NaLi2PO4 (Pmn2_1) | DFT-r2SCAN | piezoelectric d coefficient for hydrostatic loading: 2.3 pC/N | algebraically smallest principal piezoelectric strain constant under a polar-axis field: -5.8 pC/N | maximum shear piezoelectric coefficient: 14.3 pC/N | maximum thickness-shear electromechanical coupling coefficient k²: 8.7 %
In3Se2S2 (C2/m) | DFT-r2SCAN | minimum over directions of the phonon-limited resistivity ρ at 300 K (r2SCAN, with SOC correction if any): 59.05 μΩ·cm
Ga2Al3O8 (C2/m) | DFT-r2SCAN | computed bandgap: 0.00 eV
SrGa2As2O (P6_3mc) | r2SCANh | computed smallest direct band-gap energy Eg,dir: 1.99 eV | density ρ: 5.11 g cm⁻³
CrB-type vanadium monoboride | DFT-r2SCAN | magnetic moment: 0.00 μB/atom
Lu3AlO6 (Ia-3) | DFT-r2SCAN | bulk modulus K: 170 GPa
GeSbSe (Pnna) | HSE06+D3 | mean atomic volume: 27.7 Å³/atom
Si2B (I4_1/amd), (001) face | DFT-r2SCAN | specific surface energy: 1.02 J/m2
wolframite-type scandium tantalate, treated as non-magnetic | r2SCAN+U | bulk modulus K: 190 GPa
Ge2AsO6 (P4_2/mnm) | DFT-r2SCAN | formation energy: -1.46 eV atom⁻¹
Lu2Si2O7 (C2/m) | DFT-r2SCAN | formation energy: -3.48 eV atom⁻¹
orthorhombic polyethylene (CH2) | HSE06+D3 | computed bandgap: 7.88 eV
NiGa4Al5 (P4/mmm) | DFT-r2SCAN | formation energy: -0.04 eV atom⁻¹
PbMg2O4 (Imma) | DFT-r2SCAN | formation energy: -2.09 eV atom⁻¹
TiSn4S6 (Cc), (110) face | r2SCAN+rVV10 | specific surface energy: 0.31 J/m2
Ta2W2Mo2C3N3 (Imm2), spin-orbit: if heavy | the Boltzmann equation for a metal (r2SCAN, scaled by Ziman's formula, with PBEsol's spin-orbit correction) | phonon-limited electrical resistivity at 77 K from the Ziman formula: 0.82 μΩ·cm
Ca3Mg6Ge2Si3 (P6_3/m), (10-12) face | DFT-r2SCAN | specific surface energy: 0.97 J/m2
As2Te2Se (R-3m), temperature: 600, bands: hse06, carriers: holes, doping: 19 | r2SCAN's bands fitted to HSE06's (with spin-orbit coupling) | bandgap of the input band structure (HSE06 with SOC): 0.62 eV
HoRhGe2 (Immm) | DFT-r2SCAN | width of the photon-energy range with indefinite permittivity: 0.00 eV | C*: 0.0 | lightness in CIE L*a*b* colour space: 74 | redness (a*): 0.00 | colour coordinate b*: 0.0 | minimum plasma energy over polarizations: 1.97 eV
Zr2NbB6 (P6/mmm) | DFT-r2SCAN | formation energy: -0.96 eV atom⁻¹
TiAg2 (P-3m1) | DFT-r2SCAN | √⟨v_F²⟩: 4.24 10⁵ m/s | plasma frequency ωp along a: 5.67 eV | b-axis plasma energy ħω_p: 5.67 eV | Drude plasma frequency for E ∥ c: 3.27 eV
Ag3TaTe4 (P-43m), temperature: 600, bands: hse06, carriers: holes, doping: 19 | perturbation theory (r2SCAN) | ε_inf specified in the AMSET settings: 6.7
Bi2RuTe4 (R-3m), (0001) surface | r2SCAN+rVV10 | specific surface energy: 0.15 J/m2
LiRhGeO4 (Imma) | DFT-HSE06 | computed smallest direct band-gap energy Eg,dir: 3.81 eV